r2SCAN run on Ti2VSi2 (P4/mbm, tetragonal) finished: lattice constant a = 6.450 Å, unit cell dimension c = 3.476 Å